Simulation summary

[optB88-vdW//r2SCAN+rVV10] clean W(110) surface, reaction HfCl4 → HfCl3* + Cl* at a full inhibitor layer of trimethoxy(phenyl)silane (bound by SiPh(OMe)3 → SiC9H13O3* + ½ H2; 1.3 per nm²), supercell area of 1.48 nm² (remark: not checked against measurements): transition-state energy (relative to the separated reactants) = -1.06 eV, activation barrier (from the adsorbed state) = 0.38 eV, shift of the transition-state energy by the inhibitor (inhibited less uninhibited surface, each at its best site) = 1.38 eV, reaction energy (from the separated reactants to the adsorbed products) = -2.26 eV
[DD-r2SCAN] 4H-SiC (space group P63mc), S_Si center, quasi-cubic (k) Si site, total magnetic moment 0 μB for q = 0 and 1 μB for q = -1, metastable configuration for q = 0 (remark: such values missed their lab check): emission width at 0 K (hole capture at charge -1) = 0.47 eV